Simulation summary

cubic Ga4Sb3P (P-43m, #215) by DFT-PBEsol → ρ_calc 5.335 g/cm³, average nearest-neighbor distance 2.503 Å, unit-cell parameter a 5.945 Å, mean Sb-site bond distance (CN = 4) 2.627 Å